m-HfO$_{2}$, defect pair of Zr at the Hf position and Ti at the Hf position, charge -2, spin 1, about C1 symmetry, nucleus: Hf with 7 O at 2.05 to 2.27 Å, 3.39 Å from the atom with the most spin | r2SCAN on HSE06 geometries (remark: hardly checked against measurements for such a metal; the isotropic part lacks core polarization) | ¹⁷⁷Hf isotropic hyperfine parameter a$_{iso}$: 1.96 MHz | ¹⁷⁷Hf anisotropic hyperfine parameter b (A∥ = a + 2b): -0.13 MHz
O vacancy with added N near the amorphous La$_{2}$O$_{3}$/amorphous HfO$_{2}$ interface, at a depth of 0.5 Å in amorphous HfO$_{2}$ from interface 1 | r2SCAN (remark: one site in one model; a lower structure may be missing; not checked against measurements) | passivation energy with respect to molecular N$_{2}$ for E$_{F}$ at midgap of amorphous La$_{2}$O$_{3}$ (exothermic < 0): -0.35 eV | energy change on passivation from NH$_{3}$, evolving 3/2 H$_{2}$, with the Fermi level at midgap of amorphous La$_{2}$O$_{3}$ (exothermic < 0): 0.64 eV